We ran rev-vdW-DF2 on WMoN2 (P63/mmc) and found that its density of states within about 0.4 eV of the Fermi level is 0.400 states/eV per atom.
We ran DFT (PBE) on chlorine replacing oxygen (Cl_O) (4-fold site) in RuSrO3 (Imma) (doped with 16.7% chlorine) and found that its density of states within about 0.4 eV of the Fermi level is 0.542 states/eV per atom, its spin polarisation near the Fermi level is -35.94 %, its net spin moment of the cell is 2.804 μB and its largest spin moment on one atom is 1.000 μB.
When MoHfN2 (P-6m2) is calculated with optB88-vdW, the density of states within about 0.4 eV of the Fermi level is 0.296 states/eV per atom.
We ran RPBE on antimony replacing phosphorus (Sb_P) in antifluorite Ir2P (1 in every 8 substituted) and found that its density of states within about 0.4 eV of the Fermi level is 0.349 states/eV per atom.
We ran DFT (PBE) on Ir4Al3Ga (Im-3m) (remark: doubtful) and found that its density of states within about 0.4 eV of the Fermi level is 0.288 states/eV per atom.
When a neutral niobium monovacancy (V_Nb) in NbHfCN (R3m) (28-site supercell) is calculated with DFT (r2SCAN), the density of states within about 0.4 eV of the Fermi level is 0.243 states/eV per atom.
We ran DFT (PBEsol) on Nb3Zr2SiCN3 (Cm) and found that its density of states within about 0.4 eV of the Fermi level is 0.371 states/eV per atom.
When NiCoAs2 (Pmma) is calculated with LAK, the density of states within about 0.4 eV of the Fermi level is 0.545 states/eV per atom.